Computed values

Compound; Symmetry; Theory; G [GPa]; Young's modulus of elasticity [GPa]
Sn2Sb2Te5; P-3m1; LDA; 29; 73